DFT results

Formula	Symmetry	experimental value	Functional	Formation enthalpy [eV per atom]
W3S14	Cm	-	r2SCAN+rVV10	-0.44
Cl5 H5 O2 P2	P1	-	r2SCAN+D3	-0.86
trirutile NiSb₂O₆	-	-	r2SCAN+U	-1.62
Cs1 Se5 Ta1	P2₁	-	r2SCAN+rVV10	-0.75
Al2 H3 O12 P3	P1	-	r2SCAN	-2.35
Hf1 O5 Y2	C2/m	-	HSE06	-3.64
Br6 K2 Lu1 Rb1	Pc	-	r2SCAN+rVV10	-2.05
La1 O4 V1	P6₂22	-	r2SCAN	-3.22
Pt1 Sb1 Te1	P2₁3	-	PBE	-0.39
Ag2 Pd5 Sn2 Zn1	I4/m	-	r2SCAN	-0.41
Gd2PtHfO4	P4/mmm	-	PBE	-2.81
O13 V6	C2/m	formation enthalpy -4440.5 kJ/mol, or -2.4223 eV/atom (298 K)	PBE	-2.35